{"formula": "gaseous SiHF2Cl⁺", "case": "doublet, cation of: chlorodifluorosilane", "xc": "ωB97X-D3(BJ)", "Si-H distance [Å]": 1.453, "Si-F distance (center to ligand) [Å]": 1.548, "Si-Cl distance [Å]": 2.296, "smallest Cl-Si-F angle [degrees]": 95, "largest Cl-Si-F angle [degrees]": 99, "Cl-Si-H angle [degrees]": 106}
{"formula": "the gas-phase oxidative addition MoBr4 + SiH4 → MoH(SiH3)Br4", "xc": "ωB97X-D3(BJ)", "remark": "a species has a lower, rearranged form", "Si-H distance (broken bond, in the product) [Å]": 2.16, "Si-H Mayer bond order (broken bond, in the product)": 0.08, "Mo-Si distance (new bond in the product) [Å]": 2.53, "Mo-Si Mayer bond order (new bond in the product)": 0.82, "Mo-H distance (new bond in the product) [Å]": 1.62, "Mo-H Mayer bond order (new bond in the product)": 0.81}
{"formula": "gaseous SiH2F", "case": "name: fluorosilyl radical", "xc": "ωB97X-D3(BJ)", "Si-H distance (center to ligand) [Å]": 1.488, "Si-F distance [Å]": 1.610, "F-Si-H angle [degrees]": 108, "H-Si-H angle [degrees]": 111}
{"formula": "the intermediate in the aqueous oxidation of the Si-H bond of SiH(GeH3)F-H (a cluster model of SiGe) by HO2⁻", "case": "3 further explicit waters, etchant at 1 mol/L, multistep oxidation; at this point: adduct", "xc": "B3LYP-D4/C-PCM", "Si-H distance (bond to the leaving group) [Å]": 1.491, "Si-O distance (new bond) [Å]": 1.843, "angle between the new bond and the bond to the leaving group [degrees]": 92}